Computed values

1. orthorhombic BaSi2: r2SCAN calculated VBM–CBM gap 1.0 eV [experiment: band gap 1.3 eV (orthorhombic BaSi2 type, 300 K, indirect)]
2. CdSiS3 (Pc): r2SCAN magnetization M 0.0 Bohr magnetons per atom
3. KBaP3O9 (P-1): HSE06 calculated smallest direct gap 7.48 eV
4. AlTi4N3 (P63/mmc): anisotropic Eliashberg theory in r2SCAN anisotropic Eliashberg Tc (r2SCAN) 0.0 K
5. Sc2Ni2Si3 (Cmcm), (112) face, nonmagnetic calculation: r2SCAN surface energy per unit area 1.5 J/m2
6. ordered W0.875Mo0.125 (R-3m): r2SCAN bulk modulus B 314 GPa
7. GeSeS (P21/c): HSE06+D3 average volume per atom 24 Å^3/atom
8. α-SrCN2 (Pnma): r2SCAN volumetric mass density 3.18 g/cc, formation energy with respect to competing phases -416 meV per atom, cohesive energy Ec 5.73 eV per atom
9. chalcopyrite BeSiP2, (211) face: r2SCAN surface energy per unit area 1.3 J/m2
10. Zr3NiO (Cmcm), (010) face, nonmagnetic calculation: r2SCAN surface energy per unit area 1.6 J/m2
11. Rh2MnPb (Fm-3m), (211) surface: r2SCAN surface energy per unit area 1.5 J/m2
12. Mg2ZnAs2 (P21/m): r2SCAN volumetric mass density 4.30 g/cc, formation energy with respect to competing phases 17 meV per atom, cohesive energy Ec 2.72 eV per atom